First-principles data

Task: estimate the r2SCAN result for orthorhombic HfGe2TiO8 (space group Cmmm).
Answer: bulk modulus 241 GPa

Q: What does PBEsol give for tetragonal CdSiN2 (space group I-42d) ((001) biaxial strain, ε∥ = +2.4%, ε⊥ = 0)?
A: The energy relative to the unstrained cell is 16.55 meV/atom and the mean in-plane stress, positive in tension is 9.056 GPa.

Q: What does vdW-DF3-opt1 give for SrHfIrAl (space group F-43m)?
A: The formation energy is -0.21 eV per atom.

Task: estimate the BLYP result for LaOs2Al2B (space group P4/mmm).
Answer: density of states within about 0.2 eV of the Fermi level 0.344 states/eV per atom

Task: estimate the PET-MAD-S 1.6 (machine-learned potential) result for MoW3O12 (space group Pm) (+0.8% biaxial strain in the (001) plane).
Answer: lowest optical phonon at the zone centre (negative if imaginary) -144.4 cm⁻¹

Q: What does SevenNet-0 (machine-learned potential) give for tetragonal AgZnVO4 (space group I-4) ((100) biaxial strain, ε∥ = +1.6%, ε⊥ = 0)?
A: The lowest optical phonon at the zone centre (negative if imaginary) is 49.01 cm⁻¹.

Q: What does PET-MAD-S 1.6 (machine-learned potential) give for trigonal La2CF2 (space group P-3m1)?
A: The lowest optical phonon at the zone centre (negative if imaginary) is 87.52 cm⁻¹, the mean lattice thermal conductivity at 300 K is 2.233 W/(m K), the lattice thermal conductivity across the c axis at 300 K is 2.294 W/(m K), the lattice thermal conductivity along the c axis at 300 K is 2.110 W/(m K) and the mean lattice thermal conductivity at 300 K with a single isotope of each element is 2.233 W/(m K).

Task: estimate the HSE06 result for PtIrGe2 (space group Pmc21).
Answer: density of states within about 0.2 eV of the Fermi level 0.113 states/eV per atom

Q: What does HSE06 give for monoclinic LiCd2InTeSe3 (space group Cm)?
A: The volume is 29.2 Å³ per atom.

Q: What does PET-MAD-S 1.6 (machine-learned potential) give for monoclinic PtAu5 (space group C2/m) (at 4 GPa) (remark: without LO-TO splitting)?
A: The highest zone-center phonon frequency is 159 cm⁻¹.

Task: estimate the r2SCAN result for cubic perovskite CsYbCl3 (space group Pm-3m) (+2.4% uniaxial strain along [110], other dimensions held).
Answer: calculated smallest direct gap 0.963 eV

Task: estimate the r2SCAN result for tetragonal MgMnNi4Au2N2 (space group I4/mmm) ((100) biaxial strain, ε∥ = -3%, ε⊥ = 0) (remark: not the ground state).
Answer: lowest optical phonon at the zone centre (negative if imaginary) 74.64 cm⁻¹

Q: What does r2SCAN give for Sc6Tl2InS3 (space group C2/m)?
A: The mean distance from the Tl site to its 6 nearest neighbours is 3.079 Å.

Task: estimate the r2SCAN+D3(BJ) result for trigonal Zn2OCl2 (space group P-3m1).
Answer: volume 15.7 Å³ per atom

Q: What does HSE06 give for orthorhombic Rb2LiBi (space group Cmcm) ((001) plane strained biaxially by -2%)?
A: The lattice constant a is 11.04 Å, the lattice constant b is 8.747 Å, the lattice constant c is 6.734 Å, the density is 3.953 g/cm³, the mean distance to the nearest neighbour is 3.227 Å and the shortest distance from Bi to its first shell of neighbours is 2.735 Å.

Q: What does mTASK give for monoclinic Li4AuI2Cl (space group P2/m)?
A: The calculated band gap is 3.37 eV.